Calculated properties

We ran r2SCAN meta-GGA on Fe3Zn (No. 225) (remark: doubtful: the cell is unstable against strain in DFT) and found that its shear modulus (Hill average) is 48.50 GPa, its Young's modulus (Hill average) is 132.0 GPa, its elastic constant C11 is 174.1 GPa, its elastic constant C12 is 150.2 GPa, its elastic constant C44 is 110.8 GPa and its Poisson's ratio (Hill average) is 0.361.